| formula | space group | system | theory | ionization potential (IP) [eV] |
|---|---|---|---|---|
| RbBa₂(N₃)₅ | P2/c | (102̄) surface, N termination above N and Ba, from the bulk band edges | r2SCAN meta-GGA | 5.81 |
| Al2GeS | I-42d | (110) surface, ending in Al2GeS over Al2GeS, from the bulk band edges | r2SCAN meta-GGA | 5.33 |
| Gd₄Al₄O₁₁ | Pm | (100) surface, 2 O termination above Gd₂Al₂, from the bulk band edges | r2SCAN meta-GGA | 3.67 |
| Pb₆O₄(BO₃)(NO₃) | Pmmn | (010) surface, Pb termination above Pb and 2 O, from the bulk band edges | HSE06 hybrid DFT | 5.23 |